La3Rh4Ge4 (Immm), r2SCAN structure, axes a < b < c by LAK -> ballistic conductance per area (across the (111) plane) 0.360 ×10¹⁵ S/m²
CaCu₉Cd₂ (P4/mbm, #127), relaxed using the r2SCAN functional by r²SCAN + SOC -> ballistic conductance per area (across the (001) plane) 0.581 ×10¹⁵ S/m², ballistic conductance per area (across the (100) plane) 0.687 ×10¹⁵ S/m², ballistic conductance per area (across the (110) plane) 0.672 ×10¹⁵ S/m², ballistic conductance per area (across the (101) plane) 0.618 ×10¹⁵ S/m², ballistic conductance per area (across the (111) plane) 0.647 ×10¹⁵ S/m²
Lu₂Ni₂Al (Immm, #71) by TASK (remark: not checked against measurements) -> ballistic conductance per area (across the (111) plane) 0.586 ×10¹⁵ S/m², ballistic conductance per area (mean over all planes) 0.543 ×10¹⁵ S/m²
Ca₂Pt₂Cd (Immm, #71) by TASK (remark: not checked against measurements) -> ballistic conductance per area (across the (111) plane) 0.557 ×10¹⁵ S/m², ballistic conductance per area (mean over all planes) 0.510 ×10¹⁵ S/m²
TiRuP (P6̄2m, #189) by TASK (remark: not checked against measurements; the lattice has imaginary phonons at 295 K in one or more functionals) -> ballistic conductance per area (across the (0001) plane) 0.721 ×10¹⁵ S/m², ballistic conductance per area (across the (10-10) plane) 0.318 ×10¹⁵ S/m², ballistic conductance per area (across the (11-20) plane) 0.316 ×10¹⁵ S/m², ballistic conductance per area (across the (10-11) plane) 0.637 ×10¹⁵ S/m², ballistic conductance per area (mean over all planes) 0.490 ×10¹⁵ S/m²
LuCu₂ (Imma, #74) by RPBE (remark: not checked against measurements) -> ballistic conductance per area (across the (111) plane) 0.687 ×10¹⁵ S/m², ballistic conductance per area (mean over all planes) 0.614 ×10¹⁵ S/m²
Sc₃OsC₄ (Immm, #71) by RPBE (remark: not checked against measurements; the lattice has imaginary phonons at 295 K in one or more functionals) -> ballistic conductance per area (across the (111) plane) 0.459 ×10¹⁵ S/m², ballistic conductance per area (mean over all planes) 0.423 ×10¹⁵ S/m²
YCoSi₂ (Cmcm, #63) by RPBE (remark: not checked against measurements) -> ballistic conductance per area (across the (111) plane) 0.687 ×10¹⁵ S/m², ballistic conductance per area (mean over all planes) 0.587 ×10¹⁵ S/m²